First-principles data

Within HSE06, Co2VSiGe [Cmcm] is found to have a theoretical band gap of 0.00 eV.

The Co_Fe defect (next to 8 Ni and 4 Pt) in Fe3Ni7Pt2 [P-4m2] (16.7% Co-doped) was studied in r²SCAN, where its lattice constant a equals 3.613 Å, its lattice constant c equals 10.81 Å and its change in volume per atom equals -0.317 %.

The v_N^{×} defect (site 4 of 5) in B3In2N5 [Cm] (pure-element reservoirs, 30-atom supercell) was studied in PET-OMat-S (machine-learned potential), where its formation energy equals 0.26 eV.

The (10-11) surface of Sn4Ti7 [R-3m] (9.5 Å slab) was studied in r²SCAN, where its mean distance to the nearest neighbour equals 2.756 Å, its distance between the film's outermost nuclei equals 8.049 Å and its shortest distance between two atoms equals 2.714 Å.

Ge substituting for O (site 2 of 2) in ramsdellite TiO2 [Pnma] (1 in 16) was studied in rMS-RPBEl, where its theoretical widest gap near the Fermi level equals 1.964 eV and its theoretical gap between filled and empty levels equals 0.000 eV. Measurements on undoped TiO2 (phase not stated) find a band gap of 3.2 eV.

Within r2SCAN+rVV10, BiO8V2Y [I-4m2] is found to have a formation energy of -2.74 eV/atom.

The v_Sb^{×} defect (next to 1 Al and 3 Ga) in Al2AsGa2Sb3 [P3m1] (supercell size: 32 atoms) was studied in r²SCAN, where its density of states within about 0.4 eV of the Fermi level equals 0.088 states/eV per atom.

Within r2SCAN+rVV10, the Mn_Ag defect in Ag3NaTe4Ti [P-43m] (1 in every 12 substituted) is found to have a substitution energy of -0.26 eV.

The Si_N defect (site 2 of 5) in ordered Sc0.875In0.125N [Pmmm] (1 in every 16 substituted) was studied in HSE06, where its theoretical gap between filled and empty levels equals 0.000 eV.

Within PBEsol, the (001) surface of NiTi [Pnma] (10.1 Å slab) is found to have a density of states within about 0.2 eV of the Fermi level of 1.121 states/eV per atom.

manganese aluminum [Pm-3m] was studied in OFR2, where its density of states within about 0.4 eV of the Fermi level equals 0.732 states/eV per atom, its spin polarisation near the Fermi level equals -21.57 % and its largest spin moment on one atom equals 2.952 μB. Experimentally, MnAl (τ, P4/mmm) has an ordered moment of 1.94 μB (for Mn).

The Al_Co defect (next to 8 Co and 4 Ir) in Co5Ir3 [I4/mmm] (1 in every 20 substituted) was studied in PBEsol+DMFT, where its largest lasting moment of a d shell in the paramagnet equals 1.154 μB and its largest instantaneous moment of a d shell equals 1.766 μB.

InN3ScY [Pmmn] was studied in PET-OMat-S (machine-learned potential), where its bulk modulus equals 164 GPa.

Within r2SCAN+rVV10, the v_Cu^{×} defect in Cu3Pd [P63/mmc] (24-atom cell, Pd-rich growth conditions) is found to have a formation energy of 1.19 eV.

The (101) surface of Mo5TaV4 [P4/mmm] (9.0 Å slab) was studied in HSE06, where its density of states within about 0.2 eV of the Fermi level equals 0.614 states/eV per atom.

Within PET-OMat-S (machine-learned potential), the La_Ba defect in BaCd2 [Imma] (1 in every 8 substituted) is found to have a substitution energy of 0.17 eV.